Compound & System & Method & Remark & Result \\
\hline
adsorbed (CH3)3CN on the (110) surface of molybdenum & slab cell with a surface area of 1.75 nm² & RPBE//rev-vdW-DF2 & not checked against measurements; the surface itself rearranges; a forced packing, past saturation & ΔEf per adsorbate at θ = 4.6 nm⁻² (ref. CH4(g), NH3(g), H2(g)) 4.29 eV; ΔEf per adsorbate at θ = 5.1 nm⁻² (ref. CH4(g), NH3(g), H2(g)) 4.89 eV \\
adsorbed Al(CH3) on the (10-15) surface of ruthenium & slab cell with a surface area of 1.35 nm² & RPBE//rev-vdW-DF2 & not checked against measurements & mean formation energy per adsorbate at 0.7 per nm², against Al(s), CH4(g) and H2(g) -1.24 eV; mean formation energy per adsorbate at 3.0 per nm², against Al(s), CH4(g) and H2(g) -1.06 eV; mean formation energy per adsorbate at 4.4 per nm², against Al(s), CH4(g) and H2(g) -0.99 eV; mean formation energy per adsorbate at 8.9 per nm², against Al(s), CH4(g) and H2(g) -0.53 eV; mean formation energy per adsorbate at 11.8 per nm², against Al(s), CH4(g) and H2(g) -0.15 eV \\
adsorbed BH on the (111) surface of platinum & slab cell with a surface area of 1.29 nm² & rev-vdW-DF2 & the surface itself rearranges & average formation energy per adsorbate with respect to BH3 and H2 gases, 17.1 adsorbates/nm² -1.53 eV \\
surface-bound SiCl on the mixed Ni/Si-terminated (111) plane of NiSi & slab cell with a surface area of 1.16 nm² & r²SCAN+rVV10//rev-vdW-DF2 & not checked against measurements; at best metastable in rev-vdW-DF2 & ΔEf per adsorbate at θ = 10.4 nm⁻² (ref. SiH4(g), HCl(g), H2(g)) -0.94 eV \\
an adlayer of atomic C on Al-terminated θ-CuAl2(001) & 1.46 nm² cell & optB88-vdW//rev-vdW-DF2 & not checked against measurements; the surface itself rearranges & average formation energy per adsorbate with respect to CH4 and H2 gases, 8.2 adsorbates/nm² 1.68 eV; average formation energy per adsorbate with respect to CH4 and H2 gases, 10.9 adsorbates/nm² 1.73 eV \\
adlayer of acac on Sc/Si-terminated ScSi(010) (axes c < a < b) & 1.6 nm² cell, acac: acetylacetonate & optB88-vdW//rev-vdW-DF2 & not checked against measurements; lies above a mixture of thinner and denser layers in rev-vdW-DF2 & ΔEf per adsorbate at θ = 1.3 nm⁻² (ref. CH4(g), H2O(g), H2(g)) 1.85 eV; ΔEf per adsorbate at θ = 1.9 nm⁻² (ref. CH4(g), H2O(g), H2(g)) 1.77 eV \\
layer of adsorbed NH2 on Si-terminated HfSi(210) (lattice parameters b < c < a) & slab cell with a surface area of 1.07 nm² & optB88-vdW//rev-vdW-DF2 & not checked against measurements; the surface itself rearranges & average formation energy per adsorbate with respect to NH3 and H2 gases, 9.4 adsorbates/nm² -0.64 eV \\
Al-terminated Al3Ti(110) with an adlayer of CH3O & slab cell with a surface area of 1.4 nm² & rev-vdW-DF2 & not checked against measurements; the surface itself rearranges; at best metastable in rev-vdW-DF2; may be far too high, as forms that rebuild the surface were set aside & ΔEf per adsorbate at θ = 13.6 nm⁻² (ref. CH4(g), H2O(g), H2(g)) 0.41 eV \\
an adlayer of CHC on Rh(111) & 1.01 nm² cell & rev-vdW-DF2 & the surface itself rearranges & average formation energy per adsorbate with respect to CH4 and H2 gases, 4.0 adsorbates/nm² 2.53 eV; average formation energy per adsorbate with respect to CH4 and H2 gases, 5.0 adsorbates/nm² 2.65 eV; average formation energy per adsorbate with respect to CH4 and H2 gases, 6.0 adsorbates/nm² 2.72 eV; average formation energy per adsorbate with respect to CH4 and H2 gases, 7.0 adsorbates/nm² 2.85 eV; average formation energy per adsorbate with respect to CH4 and H2 gases, 7.9 adsorbates/nm² 3.07 eV; average formation energy per adsorbate with respect to CH4 and H2 gases, 8.9 adsorbates/nm² 3.22 eV \\
an adlayer of NH on Si-terminated C49-TiSi2(021) (axes a < c < b) & 1.36 nm² cell & optB88-vdW//rev-vdW-DF2 & not checked against measurements & average formation energy per adsorbate with respect to NH3 and H2 gases, 0.7 adsorbates/nm² -0.94 eV; average formation energy per adsorbate with respect to NH3 and H2 gases, 2.2 adsorbates/nm² -0.87 eV; average formation energy per adsorbate with respect to NH3 and H2 gases, 3.7 adsorbates/nm² -0.82 eV; average formation energy per adsorbate with respect to NH3 and H2 gases, 5.9 adsorbates/nm² -0.75 eV; average formation energy per adsorbate with respect to NH3 and H2 gases, 7.4 adsorbates/nm² -0.67 eV \\
adsorbed atomic aluminum on Al/Ni-terminated NiAl(110) & slab cell with a surface area of 0.94 nm² & r²SCAN+rVV10//rev-vdW-DF2 & not checked against measurements & average formation energy per adsorbate with respect to solid Al, 1.1 adsorbates/nm² 0.28 eV; average formation energy per adsorbate with respect to solid Al, 12.8 adsorbates/nm² -0.32 eV \\
an adlayer of atomic I on Ir(111) & 1.03 nm² cell & rev-vdW-DF2 & - & average formation energy per adsorbate at a coverage of 6.8 nm⁻², relative to gas-phase I2 -1.64 eV; average formation energy per adsorbate at a coverage of 7.8 nm⁻², relative to gas-phase I2 -1.49 eV; average formation energy per adsorbate at a coverage of 8.7 nm⁻², relative to gas-phase I2 -1.24 eV \\